Computed values

Cs₂LiScI₆ [#225] was studied in DD-r2SCANH with spin-orbit coupling, where its calculated band gap E_g equals 3.97 eV.

Within DFT (PBEsol), K₄PbO₃ [#2] is found to have a density of 3.69 g/cm3.

K₂TcF₆ [#164] was studied in r2SCAN+rVV10, where its magnetization M equals 0.00 μ_B/atom.

Within DFT (r2SCAN), RbSnBr₃ [#62] is found to have a bulk modulus K of 19 GPa.

Within optB86b-vdW, 2H-LiNbSe₂ is found to have an atomic volume of 18.0 Å³/atom.

Na₂BeO₂ [#72] (temperature: 1200) was studied in PET-MAD, where its mean CLTE, 300 K to 1200 K (MD, universal potential) equals 30.2 ppm/K and its thermal expansion anisotropy (max − min over the cell axes) from 300 K to 1200 K in MD with a universal interatomic potential equals 16.1 ppm/K.

Within r2SCAN+D4, (SOCl₂)₂(Cl₂) [#2] is found to have an E_f of -0.57 eV atom⁻¹.

Within DFT (r2SCAN), CuMnSe₂ [#33] is found to have an atomic volume of 22.2 Å³/atom.

MgVO2 [R-3m] (temperature: 1600) was studied in PET-OMat, by classical dynamics at 300 K, where its linear expansion coefficient α at 300 K from uMLIP molecular dynamics equals 15.7 ppm/K.

K₃BeF₅ [#225] was studied in r2SCAN+rVV10, where its E_f equals -3.22 eV atom⁻¹.

Within DFT (r2SCAN), CaZn₂Si₂ [#139] is found to have a density of 4.22 g/cm3, an energy relative to competing phases of 10 meV atom⁻¹, a cohesion energy of 3.21 eV atom⁻¹ and a DOS at E_F of 0.15 per eV per atom.

KBF₄ [#88] was studied in DFT (PBE), where its calculated smallest direct gap equals 7.79 eV.

Mg₂Pt₃Al [#123] was studied in DFT (r2SCAN), where its shear modulus equals 65.3 GPa and its Young's modulus of elasticity equals 171 GPa.

Li₃YSb₂ [#164] was studied in DFT (PBE), where its density equals 4.59 g/cm3, its energy relative to competing phases equals -22 meV atom⁻¹, its cohesion energy equals 3.24 eV atom⁻¹ and its DOS at E_F equals 0.05 per eV per atom.

K2LiVSe4 [Fddd] was studied in DFT (PBE), where its magnetization M equals 0.00 μ_B/atom.

Li2Mn2BiAs [P4/nmm] was studied in r2SCAN+rVV10, where its magnetization M equals 0.00 μ_B/atom.